Simulation summary

When the Gd_Al defect in zinc blende AlAs is calculated with DFT-r2SCAN, the unpaired electrons outside 4f shells (charge +1) is 1 and the unpaired electrons outside 4f shells (charge 0) is 0.0. We ran DFT-r2SCAN on Er on C's site in 3C-SiC in F-43m (remark: a lower state may be missing; the spin is unsure) and found that its unpaired electrons outside 4f shells (charge 0) is 1. We ran DFT-r2SCAN on the Gd_Si defect in zircon-type ZrSiO4 and found that its unpaired electrons outside 4f shells (charge +3) is 0.0, its unpaired electrons outside 4f shells (charge +2) is 1, its unpaired electrons outside 4f shells (charge 0) is 1 and its unpaired electrons outside 4f shells (charge -1) is 0.0.